* Zr2CoRhBi2 (Pm, No. 6): DFT-r2SCAN energy above the hull (EAH) 10 meV atom⁻¹, cohesive energy per atom 4.97 eV atom⁻¹, calculated density 10.12 g cm⁻³, formation energy per atom including spin-orbit coupling -0.572 eV atom⁻¹
* Zr2In5 (P4/mbm): DFT-r2SCAN mean net atomic charge of Zr from Bader analysis 1.04 e, mean net atomic charge of In from Bader analysis -0.42 e
* SrAu3Ge (I4mm): DFT-r2SCAN absorptive part ε_2 of the interband dielectric function averaged from 800 to 2500 nm 27
* SmAuIn (P-62m, No. 189): DFT-r2SCAN K_0 90 GPa
* TlCuZrSe2S (Cmcm, No. 63): DFT-r2SCAN m_e* along a 0.27 m0, electron effective mass along the c axis 1.8 m0, m_e*[010] 2.1 m0
* RuZnSi4 (I4/mcm, No. 140): DFT-r2SCAN (ρλ)_max (worst transport axis) 124 ×10⁻¹⁶ Ω m²
* GeSbS (C2/m, No. 12): r2SCAN+rVV10 absorption cross section per particle volume (C_abs/V) for a small sphere immersed in water, 400 to 700 nm 17 μm²/μm³, absorption cross section per particle volume (C_abs/V) for a small sphere immersed in water, 700 to 1350 nm 3.5 μm²/μm³
* Sr2MgRh3As4 (P-4m2, No. 115): DFT-r2SCAN ΔE_f -0.84 eV atom⁻¹
* Co3Mn3Sn2O16 (Cm, No. 8): r2SCAN+U net magnetic moment μ 0.00 Bohr magnetons per atom
* Y2Ni3RhGe4 (P-4m2, No. 115): DFT-r2SCAN K_0 138 GPa
* C14H16N2O (P-1): r2SCAN+rVV10 N 2p orbital occupancy per atom 3.6, band center ε_2p − E_VBM of occupied N states -4.60 eV
* Zr3NiPtAuAl3 (P-6, No. 174): DFT-r2SCAN Re ε_r at 633 nm wavelength 1.6, imaginary dielectric function ε_2(633 nm) 24